Simulation summary

crystal  space group  case  theory  remark  result
O⁻ formation from gas-phase LaO⁻ by La atom loss  -  -  ωB97M-V//ωB97X-D3(BJ)  not checked against measurements; includes a large, rough spin-orbit shift; an atom's spin-orbit lowering may be too small; the ion may have a lower form  D(0 K) 7.22 eV
bixbyite In2O3  Ia-3  C on O's site  r²SCAN with HSE06 band edges  a further charge may be stable  maximum stable charge state 4 e; lowest stable charge state 3 e
corundum (Al2O3)  -  substitutional P on the O site (PO), net spin 0 μB at charge +5 and 1 μB at charge +4  HISS  it has rearranged away from the named sites; an unsure charge correction  mass-weighted atomic displacement between the relaxed +5 and +4 charge states 1.54 amu^½ Å; peak atomic displacement for the +5/+4 charge-state pair 0.15 angstrom
Si(CH3)3 + H2 abstraction channel of the gas-phase H + SiH(CH3)3 reaction  -  -  transition-state theory with Eckart tunneling on PW6B95-D3(BJ)//ωB97X-D3(BJ)  a lower saddle may exist  log10(k_∞/cm³ molecule⁻¹ s⁻¹) at 100 °C -10.8; log10(k_∞/cm³ molecule⁻¹ s⁻¹) at 200 °C -10.7; log10(k_∞/cm³ molecule⁻¹ s⁻¹) at 300 °C -10.6; log10(k_∞/cm³ molecule⁻¹ s⁻¹) at 400 °C -10.5